Simulation summary

We ran r²SCAN on Rb5AuI4 (rubidium gold iodide) in #139 and found that its r2SCAN band gap without spin-orbit coupling is 3.34 eV.
When Rb2SrThS4 (rubidium strontium thorium sulfide) in #10 is calculated with r2SCAN+rVV10, the magnitude of CQ(Th) is 1633 MHz and the position of the highest-frequency peak in the thorium NQR spectrum is 452 MHz.